1. Sr2ScSbO6 (C2/m): PBE0-1/3 calculated E$_{g}$ 7.51 eV
2. ScIn$_{3}$ (I4/mmm), constrained to the YIn$_{3}$ lattice: HSEsol calculated E$_{g}$ 0.00 eV